First-principles data

reaction TaCp(CO)4* + H* → Ta(CO)4* + CpH* on Si-terminated TaSi2(10-12); harmonic transition-state theory on rev-vdW-DF2 (remark: this method missed its lab check on barriers; the surface itself rearranges; a lower path, on which other bonds change too, may exist; DFT didn't follow the whole path); base-10 logarithm of the per-site forward rate constant in s⁻¹ at 200 °C and unit coverages -3.2; base-10 logarithm of the per-site forward rate constant in s⁻¹ at 300 °C and unit coverages -0.3; base-10 logarithm of the per-site forward rate constant in s⁻¹ at 400 °C and unit coverages 1.8; log10 of the site-normalized backward rate constant in s⁻¹ at unit coverages, 300 °C -6.3
the reaction CO* → C* + O* on Ru(10-15) precovered with 14.8 O per nm², 1.35 nm² cell; harmonic transition-state theory on rev-vdW-DF2 (remark: this method missed its lab check on clean surfaces' barriers; the barrier may be too high, as the path starts above the reactants' lowest state; the surface itself rearranges; the layer rearranges into a higher form than its reference, and a lower one may exist; the search may have missed a lower arrangement of the layer); log10 k<sub>f</sub>(200 °C) in s⁻¹ -22.7; log10 k<sub>f</sub>(300 °C) in s⁻¹ -16.7; log10 k<sub>f</sub>(400 °C) in s⁻¹ -12.4; log10 γ (reaction probability per gas-phase collision with the surface, no blocking by the layer, 300 °C) -22.6
*CH<sub>3</sub>NCH → *CH<sub>3</sub>N + *CH on the Al-terminated (100) facet of RuAl; harmonic transition-state theory on rev-vdW-DF2 (remark: this method missed its lab check on barriers); log10 k<sub>f</sub>(200 °C) in s⁻¹ -0.6; log10 k<sub>f</sub>(300 °C) in s⁻¹ 1.9; log10 k<sub>f</sub>(400 °C) in s⁻¹ 3.7; log10 of the site-normalized backward rate constant in s⁻¹ at unit coverages, 300 °C 6.6
the reaction CN* → C* + N* on Cu(111); harmonic transition-state theory on r2SCAN+rVV10//rev-vdW-DF2 (remark: the same calculation in rev-vdW-DF2 missed its lab check on barriers; the surface itself rearranges); log10 k<sub>f</sub>(200 °C) in s⁻¹ -28.3; log10 k<sub>f</sub>(300 °C) in s⁻¹ -21.4; log10 k<sub>f</sub>(400 °C) in s⁻¹ -16.5
reaction Mo((CH3)3CN)* → Mo(CH3C(CH2)(CH3)N)* + H* on Mo/Si-terminated tetragonal MoSi2(110); harmonic transition-state theory on r2SCAN+rVV10//rev-vdW-DF2 (remark: the same calculation in rev-vdW-DF2 missed its lab check on barriers; the barrier may be too low, as DFT didn't follow the whole path); log10 k<sub>f</sub>(200 °C) in s⁻¹ -1.4; log10 k<sub>f</sub>(300 °C) in s⁻¹ 1.0; log10 k<sub>f</sub>(400 °C) in s⁻¹ 2.7; log10 of the site-normalized backward rate constant in s⁻¹ at unit coverages, 300 °C 3.0
breakdown of CHCC already adsorbed on molybdenum (110) into CH* and C2*; harmonic transition-state theory on optB88-vdW//rev-vdW-DF2 (remark: the same calculation in rev-vdW-DF2 missed its lab check on barriers); log10 k<sub>f</sub>(200 °C) in s⁻¹ 8.4; log10 k<sub>f</sub>(300 °C) in s⁻¹ 9.2; log10 k<sub>f</sub>(400 °C) in s⁻¹ 9.8; log10 of the site-normalized backward rate constant in s⁻¹ at unit coverages, 300 °C 1.0
breakdown of CH<sub>2</sub>OH already adsorbed on rhodium (111) into CH<sub>2</sub>* and OH*; harmonic transition-state theory on optB88-vdW//rev-vdW-DF2 (remark: the same calculation in rev-vdW-DF2 missed its lab check on barriers); log10 k<sub>f</sub>(200 °C) in s⁻¹ 4.1; log10 k<sub>f</sub>(300 °C) in s⁻¹ 5.7; log10 k<sub>f</sub>(400 °C) in s⁻¹ 6.8; log10 of the site-normalized backward rate constant in s⁻¹ at unit coverages, 300 °C 2.9
reaction Ti(Cp)* → Ti(cyclo[CCHCHCHCH])* + H* on Si/Ti-terminated C54-TiSi2(131) (axes a < b < c); harmonic transition-state theory on r2SCAN+rVV10//rev-vdW-DF2 (remark: the same calculation in rev-vdW-DF2 missed its lab check on barriers); log10 k<sub>f</sub>(200 °C) in s⁻¹ 2.9; log10 k<sub>f</sub>(300 °C) in s⁻¹ 4.7; log10 k<sub>f</sub>(400 °C) in s⁻¹ 5.9; log10 of the site-normalized backward rate constant in s⁻¹ at unit coverages, 300 °C 8.7
surface dissociation step SiFI<sub>2</sub>* + * → SiFI* + I* on Ni/Si-terminated NiSi(111); harmonic transition-state theory on rev-vdW-DF2 (remark: this method missed its lab check on barriers); log10 k<sub>f</sub>(200 °C) in s⁻¹ 11.8; log10 k<sub>f</sub>(300 °C) in s⁻¹ 11.9; log10 k<sub>f</sub>(400 °C) in s⁻¹ 12.1
the reaction CH3C* → CH3* + C* on Ir(111); harmonic transition-state theory on optB88-vdW//rev-vdW-DF2 (remark: the same calculation in rev-vdW-DF2 missed its lab check on barriers); log10 k<sub>f</sub>(200 °C) in s⁻¹ -5.6; log10 k<sub>f</sub>(300 °C) in s⁻¹ -2.3; log10 k<sub>f</sub>(400 °C) in s⁻¹ 0.1; log10 of the site-normalized backward rate constant in s⁻¹ at unit coverages, 300 °C 5.0
the reaction Ti(N(CH3)2)(Cp)* → Ti(Cp)* + N(CH3)2* on N/Ti-terminated TiN(100); harmonic transition-state theory on optB88-vdW//rev-vdW-DF2 (remark: the same calculation in rev-vdW-DF2 missed its lab check on barriers; the saddle has no imaginary mode on a rigid slab); log10 k<sub>f</sub>(200 °C) in s⁻¹ -5.1; log10 k<sub>f</sub>(300 °C) in s⁻¹ -1.9; log10 k<sub>f</sub>(400 °C) in s⁻¹ 0.4; log10 of the site-normalized backward rate constant in s⁻¹ at unit coverages, 300 °C 10.1
dissociation of adsorbed SiH<sub>3</sub>Br into adsorbed SiH<sub>3</sub> and Br on W(110); harmonic transition-state theory on RPBE//rev-vdW-DF2 (remark: it probably has a faster way to split; the saddle is mainly another motion than the bond's breaking; further bonds break past the saddle); log10 k<sub>f</sub>(200 °C) in s⁻¹ 11.0; log10 k<sub>f</sub>(300 °C) in s⁻¹ 11.4; log10 k<sub>f</sub>(400 °C) in s⁻¹ 11.7; log10 of the site-normalized backward rate constant in s⁻¹ at unit coverages, 300 °C 5.0; log10 of the reaction probability per incident gas molecule at 300 °C 0.0
conversion of HCl* + O* to OH* + Cl* over δ-Ni<sub>2</sub>Si(100) with Ni termination (b the shortest axis, c the longest); harmonic transition-state theory on r2SCAN+rVV10//rev-vdW-DF2 (remark: the same calculation in rev-vdW-DF2 missed its lab check on barriers); base-10 logarithm of the per-site forward rate constant in s⁻¹ at 200 °C and unit coverages 9.4; base-10 logarithm of the per-site forward rate constant in s⁻¹ at 300 °C and unit coverages 9.9; base-10 logarithm of the per-site forward rate constant in s⁻¹ at 400 °C and unit coverages 10.3; log10 of the site-normalized backward rate constant in s⁻¹ at unit coverages, 300 °C 0.9
the reaction Ni(acac)* → Ni* + acac* on Al/Ni-terminated NiAl(110) precovered with 6.4 O per nm², 0.94 nm² cell, acac: acetylacetonate; harmonic transition-state theory on r2SCAN+rVV10//rev-vdW-DF2 (remark: the same calculation in rev-vdW-DF2 missed its lab check on clean surfaces' barriers; the surface itself rearranges; the saddle has no imaginary mode on a rigid slab; the search may have missed a lower arrangement of the layer); log10 k<sub>f</sub>(200 °C) in s⁻¹ 3.2; log10 k<sub>f</sub>(300 °C) in s⁻¹ 4.8; log10 k<sub>f</sub>(400 °C) in s⁻¹ 5.9
Al/Co-terminated CoAl(110): AlH<sub>3</sub>(N(CH<sub>3</sub>)<sub>3</sub>)* -> AlH<sub>3</sub>* + N(CH<sub>3</sub>)<sub>3</sub>*; harmonic transition-state theory on r2SCAN+rVV10//rev-vdW-DF2 (remark: the same calculation in rev-vdW-DF2 missed its lab check on barriers; it probably has a faster way to split; the slab's lower magnetic state isn't used); log10 k<sub>f</sub>(200 °C) in s⁻¹ 5.3; log10 k<sub>f</sub>(300 °C) in s⁻¹ 6.8; log10 k<sub>f</sub>(400 °C) in s⁻¹ 7.9; log10 of the site-normalized backward rate constant in s⁻¹ at unit coverages, 300 °C 9.2; log10 of the reaction probability per incident gas molecule at 300 °C 0.0
reaction Al(CH3CH(CH2)CH3)3I* + TiI3* → Al(CH3CH(CH2)CH3)2I* + Ti(CH3CH(CH2)CH3)I3* on Al-terminated γ-TiAl(110); harmonic transition-state theory on r2SCAN+rVV10//rev-vdW-DF2 (remark: the same calculation in rev-vdW-DF2 missed its lab check on barriers; the energy of spin polarization is rev-vdW-DF2's; the slab's lower magnetic state isn't used); base-10 logarithm of the per-site forward rate constant in s⁻¹ at 200 °C and unit coverages -0.8; base-10 logarithm of the per-site forward rate constant in s⁻¹ at 300 °C and unit coverages 1.4; base-10 logarithm of the per-site forward rate constant in s⁻¹ at 400 °C and unit coverages 2.9; log10 of the site-normalized backward rate constant in s⁻¹ at unit coverages, 300 °C -1.2